Computed values

Al(N(CH3)2)F2 adsorbed on Al/Ru-terminated RuAl(110) | rev-vdW-DF2 | vibrational zero-point energy change accompanying adsorption 0.02 eV | total net Bader charge summed over the adsorbate atoms -0.10 e | change in work function due to adsorption of one adsorbate per 1.01 nm² 0.13 eV | ω_max of the adsorbate (harmonic) 3010 1/cm
CH3NCH2* on Al/Cu-terminated θ-CuAl2(101) | rev-vdW-DF2 | vibrational zero-point energy change accompanying adsorption 0.05 eV | total net Bader charge summed over the adsorbate atoms -1.36 e | change in work function due to adsorption of one adsorbate per 1.41 nm² -0.23 eV | ω_max of the adsorbate (harmonic) 2962 1/cm
C2H6/Ir(100) | rev-vdW-DF2 | vibrational zero-point energy change accompanying adsorption -0.03 eV | total net Bader charge summed over the adsorbate atoms 0.03 e | change in work function due to adsorption of one adsorbate per 1.19 nm² -0.36 eV | ω_max of the adsorbate (harmonic) 3019 1/cm